Q: What does r2SCAN+rVV10 give for KUTiTe₅ (Pmma, No. 51)?
A: The magnetic moment is 0.00 μB per atom.

Q: What does r2SCAN meta-GGA give for Ag3(AsO4)2 (P1)?
A: The magnetic moment is 0.08 μB per atom.

Task: estimate the r2SCAN meta-GGA result for TaNiRhIr (Pmmm, No. 47).
Answer: magnetic moment 0.17 μB per atom

Q: What does r2SCAN meta-GGA give for Ni₁₅CuZn₄ (P4/mmm, No. 123)?
A: The magnetic moment is 0.37 μB per atom.

Q: What does r2SCAN+rVV10 give for Rb₃CePu₃S₈ (R-3m, No. 166)?
A: The magnetic moment is 1.00 μB per atom.

Q: What does r2SCAN meta-GGA give for MnZn₆Ga₂ (C2/m, No. 12)?
A: The magnetic moment is 0.00 μB per atom.

Q: What does r2SCAN meta-GGA give for Zr₄CoZn (P4/mcc, No. 124)?
A: The magnetic moment is 0.09 μB per atom.

Q: What does r2SCAN+U+rVV10 give for C₁₀H₃₂CoN₆O₁₆S₂ (P-1, No. 2)?
A: The magnetic moment is 0.04 μB per atom.

Q: What does r2SCAN+U give for CoMnCrO₄ (P4₁22, No. 91)?
A: The magnetic moment is 0.00 μB per atom.

Q: What does r2SCAN+rVV10 give for Ba₂CaRh (Immm, No. 71)?
A: The magnetic moment is 0.07 μB per atom.

Task: estimate the r2SCAN+U result for Rb₄TlCu₃F₁₂ (Im-3m, No. 229).
Answer: magnetic moment 0.10 μB per atom

Q: What does r2SCAN meta-GGA give for ScPuO₅ (C2/c, No. 15)?
A: The magnetic moment is 0.00 μB per atom.

Q: What does r2SCAN meta-GGA give for BaNi₄Ga₂ (P4₂/mnm, No. 136)?
A: The magnetic moment is 0.17 μB per atom.

Task: estimate the r2SCAN+U result for LaCoB₃O₇ (Cmme, No. 67).
Answer: magnetic moment 0.00 μB per atom

Q: What does r2SCAN meta-GGA give for FeNi₄Al₅ (P4/mmm, No. 123)?
A: The magnetic moment is 0.00 μB per atom.

Task: estimate the r2SCAN meta-GGA result for Zr4CN (Imma).
Answer: magnetic moment 0.07 μB per atom

Q: What does r2SCAN+rVV10 give for Cr(C₃H₆O)₂(SCN)₂ (P-1, No. 2)?
A: The magnetic moment is 0.00 μB per atom.

Task: estimate the r2SCAN meta-GGA result for Cs₂Co₃S₄ (Ibam, No. 72).
Answer: magnetic moment 0.00 μB per atom

Q: What does r2SCAN meta-GGA give for Na₂Cr₂TiS₆ (C2/m, No. 12)?
A: The magnetic moment is 0.00 μB per atom.

Task: estimate the r2SCAN meta-GGA result for Na₂YHgF₈ (P-1, No. 2).
Answer: magnetic moment 0.00 μB per atom

Task: estimate the r2SCAN+U result for CuPdO₃ (P-1, No. 2).
Answer: magnetic moment 0.00 μB per atom

Q: What does r2SCAN meta-GGA give for PuAl₄ (Imma, No. 74)?
A: The magnetic moment is 0.00 μB per atom.

Q: What does r2SCAN meta-GGA give for TiTaCrMn (F-43m)?
A: The magnetic moment is 0.42 μB per atom.

Task: estimate the r2SCAN meta-GGA result for ScTi₂Ga₄ (I4/mmm, No. 139).
Answer: magnetic moment 0.00 μB per atom

Q: What does r2SCAN meta-GGA give for Sc₂Co₂Ge₂C (C2/m, No. 12)?
A: The magnetic moment is 0.00 μB per atom.

Task: estimate the r2SCAN meta-GGA result for BaSr₂CaAg (P4/mmm, No. 123).
Answer: magnetic moment 0.01 μB per atom

Q: What does r2SCAN meta-GGA give for ordered Hf₀.₅Ti₀.₅FeCoAl (P-4m2, No. 115)?
A: The magnetic moment is 0.00 μB per atom.

Q: What does r2SCAN meta-GGA give for Gd6Zn23 (Fm-3m)?
A: The magnetic moment is 0.00 μB per atom.

Task: estimate the r2SCAN meta-GGA result for VNi7 (P-6m2).
Answer: magnetic moment 0.18 μB per atom

Q: What does r2SCAN+U give for PuSbO5 (C2/c)?
A: The magnetic moment is 0.00 μB per atom.

Task: estimate the r2SCAN+U result for CoHfF₆ (R-3, No. 148).
Answer: magnetic moment 0.00 μB per atom

Task: estimate the r2SCAN+rVV10 result for Na₂Y₂NpS₆ (C2/m, No. 12).
Answer: magnetic moment 0.00 μB per atom